Computed values

1. Cu9O20P4H2 (001) [P-1, #2], top layer O (out of CuO), then CuO, P (out of OP), half a layer of O, half a layer of O, O (out of OP), H, Cu, Cu (out of CuO) and O: r²SCAN outward shift δz of outer O atoms with respect to mid-slab 0.15 angstrom
2. Ta5Ba3O15 (100) [P4/mbm, #127], top layer O (out of TaO2), then TaO (out of TaO2) and Ba: r²SCAN outward shift δz of outer O atoms with respect to mid-slab -0.15 angstrom
3. ScFe6Sn6 [P6/mmm], (10-11) surface, ending in 2 Sn over 3 Fe: r²SCAN outward shift δz of outer Sn atoms with respect to mid-slab 0.12 angstrom
4. Ba2Cu2FeF12 [P-1], (010) surface, ending in F over F and BaCuF: r²SCAN outward shift δz of outer F atoms with respect to mid-slab -0.07 angstrom